First-principles data

Calculations on Sn2Ge4Si3C3 (space group #8) with r2SCAN yield a density of 4.986 g/cm³, a mean distance to the nearest neighbour of 2.157 Å, a lattice constant a of 6.355 Å, a lattice constant b of 11.00 Å, a lattice constant c of 6.175 Å and a β of the conventional cell of 90.01 °.
With PBEsol, we obtain for HgZn4TeS4 (space group P1) a density of 5.470 g/cm³, a mean distance to the nearest neighbour of 2.374 Å, a lattice constant a of 5.600 Å, a lattice constant b of 6.803 Å, a lattice constant c of 6.847 Å and a mean distance from S to its 4 nearest neighbours of 2.378 Å.
Calculations on Ta2WV2C5 (space group #156) with r2SCAN yield a density of 11.29 g/cm³, a mean distance to the nearest neighbour of 2.172 Å, a lattice constant a of 2.948 Å, a lattice constant c of 13.83 Å and a mean distance from the V site to its 6 nearest neighbours of 2.143 Å.
Calculations on La2Cr2O3Se2 (space group #139) with r2SCAN (remark: not the ground state) yield a density of 6.152 g/cm³, a mean distance to the nearest neighbour of 2.357 Å, a lattice constant a of 4.111 Å, a lattice constant c of 18.77 Å and a mean distance from the Se site to its 4 nearest neighbours of 2.750 Å.
Calculations on Ti5Pb (space group P2/m) with r2SCAN yield a density of 6.786 g/cm³, a mean distance to the nearest neighbour of 2.852 Å and a mean distance from Pb to its 12 nearest neighbours of 3.007 Å.
Calculations on InCu2PSe4 (space group #121) with r2SCAN yield a density of 5.114 g/cm³, a mean distance to the nearest neighbour of 2.453 Å, a lattice constant a of 5.726 Å, a lattice constant c of 11.66 Å and a mean distance from the In site to its 4 nearest neighbours of 2.629 Å.
Calculations on Ag2BrI (space group #101) with r²SCAN+D3(BJ) yield a density of 5.636 g/cm³, a mean distance to the nearest neighbour of 2.545 Å, a lattice constant a of 4.281 Å, a lattice constant c of 13.59 Å and a mean distance from the Ag site to its 2 nearest neighbours of 2.577 Å.
Calculations on In2Ga3Ge (space group Pm) with PBEsol yield a density of 6.904 g/cm³, a mean distance to the nearest neighbour of 2.891 Å, a mean distance from Ga to its 13 nearest neighbours of 3.115 Å and a mean distance from Ge to its 13 nearest neighbours of 3.116 Å.
With r2SCAN, we obtain for Pb2SiGe3 (space group Imm2) a density of 6.516 g/cm³, a mean distance to the nearest neighbour of 2.547 Å, a lattice constant a of 4.089 Å, a lattice constant b of 4.321 Å, a lattice constant c of 19.05 Å and a mean distance from the Pb site to its 4 nearest neighbours of 2.837 Å.
With HSE06, we obtain for InAl2As2Sb (space group #6) a density of 4.589 g/cm³, a mean distance to the nearest neighbour of 2.541 Å, a lattice constant a of 7.327 Å, a lattice constant b of 4.210 Å, a lattice constant c of 10.33 Å and a β of the conventional cell of 90.29 °.
With PBEsol, we obtain for Au5GaSb (space group P4/mmm) a density of 14.94 g/cm³, a mean distance to the nearest neighbour of 2.711 Å, a lattice constant a of 4.360 Å, a lattice constant c of 6.877 Å and a mean distance from the Ga site to its 8 nearest neighbours of 2.612 Å.
With HSE06, we obtain for NaLi2Fe3O6 (space group #12) a density of 4.300 g/cm³, a mean distance to the nearest neighbour of 2.054 Å, a lattice constant a of 5.155 Å, a lattice constant b of 8.937 Å, a lattice constant c of 5.314 Å and a β of the conventional cell of 108.6 °.
Calculations on Au4SnSb (space group P4mm) with PBEsol yield a density of 14.15 g/cm³, a mean distance to the nearest neighbour of 2.810 Å, a lattice constant a of 4.096 Å, a lattice constant c of 7.193 Å and a mean distance from the Au site to its first shell of neighbours of 2.940 Å.
Calculations on Al3AsSb2 (space group #115) with r2SCAN yield a density of 4.070 g/cm³, a mean distance to the nearest neighbour of 2.583 Å, a lattice constant a of 4.253 Å, a lattice constant c of 18.01 Å and a mean distance from the Al site to its 4 nearest neighbours of 2.605 Å.
With r2SCAN, we obtain for Zn2C (space group #164) a density of 6.218 g/cm³, a mean distance to the nearest neighbour of 2.127 Å, a lattice constant a of 3.343 Å, a lattice constant c of 3.939 Å and a mean distance from the Zn site to its 3 nearest neighbours of 2.127 Å.
Calculations on Mg2Pd3In (space group R-3m) with r2SCAN yield a density of 7.372 g/cm³, a mean distance to the nearest neighbour of 2.754 Å, a lattice constant a of 5.513 Å, a lattice constant c of 12.39 Å and a mean distance from the Mg site to its 16 nearest neighbours of 3.180 Å.